{"formula": "tetragonal Sr2HfRuO6", "sg": "I4/m", "case": "biaxially strained by +1% in the (100) plane", "xc": "MACE-MPA-0 (machine-learned potential)", "atomic volume [Å³ per atom]": 13.4}
{"formula": "trigonal WMoAl10", "sg": "P312", "xc": "GGA-PBEsol", "atomic volume [Å³ per atom]": 15.2}